First-principles data

crystal  system  functional  remark  E(+2/+1) − E_V, with E_V of amorphous InGaZnO4 [eV]
In interstitial at the a-SiO2/a-InGaZnO4 interface, structural model 2  3.7 Å into the amorphous SiO2 from interface 2, bonded to 4 O at charge +3, bonded to 1 O at charge +1  TASK  one site in one model; a metastable level in HSE06; includes a wider rearrangement of the stack; not converged with the cell's size; the same calculation in HSE06 missed its lab check  1.08